| compound | symmetry | case | functional | remark | result |
|---|---|---|---|---|---|
| Au3Hg2 | I4/mmm | - | PET-OMAD-S (machine-learned potential) | - | enthalpy of formation 0.04 eV/atom |
| LaRu2BGe2 | P4/mmm | - | r²SCAN | - | enthalpy of formation -0.60 eV/atom |
| ZrNbGa2Sb2 | P4mm | - | r²SCAN | - | lowest zone-center optical phonon frequency (negative if imaginary) 78.74 1/cm |
| SnSe | P3m1 | on the lattice of GeSe | rVV10 | doubtful: it relaxed to a cell whose proportions differ from the given one's by over 8%; without LO-TO splitting | top zone-centre optical mode 172 1/cm |
| half-Heusler HfRhBi | - | - | WC | - | theoretical Eg 0.48 eV |
| CsRbAuAs | Ama2 | - | EV93 | - | average electronic part of the relative permittivity 6.251; polarization-averaged long-wavelength refractive index 2.500 |
| HfTiAsP | P-6m2 | - | r²SCAN | - | ρ 7.884 g/cc; mean NN distance 2.541 Å; unit-cell edge length a 3.641 Å; c-axis lattice parameter 12.19 Å; average Ti-site bond length (6 nearest neighbors) 2.556 Å |
| Fe4Al3 | I4/mmm | +4.5% uniaxial strain along [001] | DFT-LDA | - | average DOS within approximately ±0.2 eV of the Fermi level 0.743 states/eV per atom; degree of spin polarisation around EF -13.36 %; largest on-site spin moment 1.995 Bohr magnetons |
| wurtzite cadmium(II) sulfide | P63mc | +1.5% shear strain between [0001] and [1-100] | vdW-DF-cx | - | lowest zone-center optical phonon frequency (negative if imaginary) 34.30 1/cm |
| Mg2Y2LuIn | P-3m1 | - | HSE | - | theoretical Eg 0.00 eV |
| Al3PSb2 | P3m1 | +1.6% uniaxial strain along [0001] | GGA-PBEsol | - | theoretical Eg 0.20 eV |
| NiCuIn | Amm2 | - | rVV10 | - | average DOS within approximately ±0.2 eV of the Fermi level 0.453 states/eV per atom |
| Ca4GeSe5 | I4 | - | GGA-PBEsol | - | C13 15.40 GPa; C33 113.7 GPa; C44 23.64 GPa; ν_VRH 0.233; longitudinal sound speed in the polycrystalline material 4.741 km/s; transverse elastic wave velocity in the polycrystal 2.799 km/s |
| KNCO | R3m | - | LAK | - | enthalpy of formation -1.15 eV/atom |
| Pt2CoAl3 | P4/mmm | - | vdW-DF3-opt1 | - | average DOS within approximately ±0.2 eV of the Fermi level 0.556 states/eV per atom |
| Ge7Si | Cm | +6.75% shear strain between [100] and [010] | r²SCAN | without LO-TO splitting | top zone-centre optical mode 394 1/cm |